Calculated properties

When RhIr₂Te₆ (C2/m) is calculated with r2SCAN meta-GGA, the unscreened plasma frequency is 2.29 eV, the r.m.s. Fermi speed is 4.73 ×10⁵ m/s, the λ × ρ0 is 47.4 ×10⁻¹⁶ Ω m², the lowest free-carrier plasma energy is 1.35 eV, the largest principal plasma frequency is 2.89 eV and the resistivity scaling figure of merit ρλ for the best axis is 32.4 ×10⁻¹⁶ Ω m².
We ran r2SCAN meta-GGA on TmAgSi (P-62m) and found that its unscreened plasma frequency is 1.47 eV, its r.m.s. Fermi speed is 3.56 ×10⁵ m/s, its λ × ρ0 is 87.5 ×10⁻¹⁶ Ω m², its lowest free-carrier plasma energy is 1.17 eV, its largest principal plasma frequency is 1.93 eV and its resistivity scaling figure of merit ρλ for the best axis is 58.7 ×10⁻¹⁶ Ω m².